Hf3TiS4 in Fmm2 by DFT (r2SCAN) -> mass per unit volume 8.920 g/cm3, ⟨d_NN⟩ 2.562 Å, average distance d_avg from Ti to the 6 nearest atoms 2.561 Å, average distance d_avg from Hf to the 6 nearest atoms 2.578 Å
Nb₁₀Se₃O in Amm2, No. 38 by r²SCAN+D3(BJ) -> mass per unit volume 7.825 g/cm3, ⟨d_NN⟩ 2.588 Å, unit cell dimension a 4.648 Å, length of lattice vector b 4.644 Å, cell parameter along the c axis 23.24 Å, average distance d_avg from O to the 6 nearest atoms 2.490 Å